Simulation summary

According to one-shot HSE06 on r2SCAN+rVV10 orbitals and geometries, a free-standing (-101) film of 8 cation layers cut from monoclinic (P21/c) ZrO2 (with 1 × (3 O replaced by 2 N) on each face per 35 Å² cell) (remark: not checked against measurements) has an E$_{surf}$ (mean of both faces, relative to the crystal and free NH3 and H2O at 0 K) of 3.16 J m⁻², an excess energy over the bulk monoclinic (P21/c) polymorph and free NH$_{3}$ and H$_{2}$O molecules at 0 K of 872.3 meV per cation, a reaction energy ΔE of the bare slab with NH$_{3}$, giving off H$_{2}$O, per 3 O removed and 2 N incorporated (ΔE < 0 favourable) of 3.959 eV and a change in ionization potential relative to the bare film (from the bulk VBM, averaged over both surfaces) of 0.24 eV.
According to LDA on r2SCAN+rVV10 geometries, a free-standing (111) film of 5 cation layers cut from monoclinic (P21/c) HfO2 (with 6 H2O taken up on each face per 49 Å² cell) (remark: the same calculation in r2SCAN+rVV10 missed its lab check) has an E$_{surf}$ (mean of both faces, relative to the crystal and free H2O at 0 K) of -1.27 J m⁻² and an E$_{ads}$ per H$_{2}$O on the clean slab (negative if exothermic) of -1.473 eV.
According to one-shot HSE06 on r2SCAN+rVV10 orbitals and geometries, a freestanding Hf$_{0.5}$Zr$_{0.5}$O$_{2}$ membrane with (100) faces and 6 cation layers, derived from the monoclinic P21/c polymorph (Hf and Zr in alternate planes, with 3 H2O taken up on each face per 27 Å² cell) (remark: the same calculation in r2SCAN+rVV10 missed its lab check) has an E$_{surf}$ (mean of both faces, relative to the crystal and free H2O at 0 K) of -0.24 J m⁻² and an E$_{ads}$ per H$_{2}$O on the clean slab (negative if exothermic) of -1.120 eV.